DFT results

formula  space group  system  theory  lattice constant a [Å]  lattice constant c [Å]  density [g/cm³]  mean distance to the nearest neighbour [Å]  shortest distance from Si to its first shell of neighbours [Å]  longest distance from Si to its first shell of neighbours [Å]  experiment
39R-SiC  R3m  +0.75% uniaxial strain along [0001]  GGA-PBEsol  3.079  98.97  3.196  1.888  1.887  1.905  unstrained SiC (phase not stated): density 3200 kg/m³ (filament); unstrained SiC (α-SiC XIV, rhombohedral, R3m): a = 3.079, c = 98.11 Å (hexagonal axes)